Calculated properties

formula, space group, case, functional, result
Ga2CoTi, -, "(001) slab, about 9 Å thick, orientation given in the ordered crystal's axes, with aluminum in place of the outermost gallium", DFT (r2SCAN), work function Φ 4.04 eV
Cu4ZnCdGe2S4Te4, P1, -, mTASK, hole conductivity effective mass (directional harmonic mean) 0.360 m_e